DFT results

Compound  Space group  System  Functional  Remark  Result
Mg3HfTi2Ni6  Cmmm, orthorhombic  -  MACE-MPA-0 (machine-learned potential)  without LO-TO splitting  highest-frequency Γ mode without LO–TO splitting 263 cm^-1
C2N2O6S2  C2/c  -  r2SCAN+D3(BJ)  -  cell length a 6.762 Å; b 7.857 Å; lattice parameter c 11.62 Å; volumetric mass density 2.295 g/cm³; mean nearest-neighbor separation 1.351 Å; ∠(a, c) of the conventional cell 96.07 deg
Ir3Pb7  Im-3m, cubic  -  SevenNet-l3i5 (machine-learned potential)  -  volume 24.6 Å³/atom
PtPdCuGa  P4mm, tetragonal  -  LDA  -  E_form -0.44 eV/atom
CdBe2S3  Cc, monoclinic  -  HSE06  -  theoretical lowest direct band-gap energy E_dir 4.189 eV; median optical transition energy E_med 8.017 eV
IrNi4CuAl4  Cm, monoclinic  ε_biax = +3% in the (100) plane, all other strains zero  PBEsol  -  DOS near EF (about ±0.2 eV) 0.467 states/eV per atom; strain energy 27.23 meV/atom; average in-plane normal stress (+ tensile, − compressive) 11.27 GPa
Ca2AgBiTe4  P2/m, monoclinic  -  optPBE-vdW  -  direction-averaged hole mass mh (harmonic mean) 0.312 m_e
Hf2InTe4  P2/m, monoclinic  -  r2SCAN+SOC  -  DOS near EF (about ±0.2 eV) 0.408 states/eV per atom
Cs4AuI2Cl  P-1, triclinic  -  HSE06  -  theoretical lowest direct band-gap energy E_dir 3.858 eV
Ruddlesden-Popper Ba2SnO4  -  under 3 GPa pressure  PBEsol  -  theoretical lowest direct band-gap energy E_dir 3.334 eV
La2Ni4GaAl3  P-4m2, tetragonal  -  AM05  -  DOS near EF (about ±0.2 eV) 0.793 states/eV per atom
La3Au2Si4  C2/m  -  vdW-DF-cx  -  E_form -0.84 eV/atom
VTi3S4Te4  P3m1, trigonal  -  TPSS  doubtful: it includes the strain energy of another functional's geometry  E_form -0.93 eV/atom
InGa4N3Bi2  R3m, rhombohedral  -  r2SCAN  -  DOS near EF (about ±0.2 eV) 0.269 states/eV per atom
NiTa2Ge2  C2/m, monoclinic  -  PBEsol  -  E_form -0.38 eV/atom
Cu2C2N2TeSe  P3m1  -  SevenNet-l3i5 (machine-learned potential)  -  volume 21.4 Å³/atom
KAlZr2O6  Pmmm, orthorhombic  -  HSE06@PBE  -  theoretical energy gap 3.80 eV
Nb2Co2In  P4/mbm  +1.5% uniaxial strain along [100]  GAM  -  theoretical energy gap 0.00 eV
KInCl3  R3  -  PBEsol  -  ε(0) 10.0
CaCo7O12  Im-3  -  PBEsol  not the ground state  volume 8.7 Å³/atom
KRbCd2Ru2Cl12  C2, monoclinic  -  r2SCAN  -  volumetric mass density 3.115 g/cm³; mean nearest-neighbor separation 2.488 Å; cell length a 15.48 Å; b 11.34 Å; lattice parameter c 6.546 Å; ∠(a, c) of the conventional cell 114.9 deg
Cu4SnGeTe6  Cm  +1% uniaxial strain along [010]  BEEF-vdW  -  theoretical energy gap 0.00 eV
Hf2ZrSn2Se10  P-3m1, trigonal  -1% isotropic strain within the (0001) plane  HSE06+D3  -  volume 25.7 Å³/atom
CoOF  P41212, tetragonal  up-up-down-down antiferromagnetic order  r2SCAN  -  magnetic moment per atom 0.00 μ_B/atom